r2SCAN with HSE06's shift gives a-Ge–Sb–Te (13 at.% Ge, 11 at.% Sb and 76 at.% Te) (remark: a learned potential made the glass; this method failed a lab check: Tauc gap, between like materials) a calculated Tauc band gap of 0.555 eV.